DFT results

We ran r2SCAN+rVV10 on Ruddlesden-Popper Ba4Zr3O10 ((001) film at +2% biaxial strain, space group Cmce) (remark: not checked against measurements) and found that its average distance from Ba to its bonded neighbors is 2.928 Å, its shortest Ba–ligand distance is 2.606 Å, its effective coordination number (ECN) of barium is 10.1, its maximum displacement of barium atoms from their ideal sites is 0.04 Å, its average distance from Zr to its bonded neighbors is 2.118 Å and its shortest Zr–ligand distance is 2.066 Å.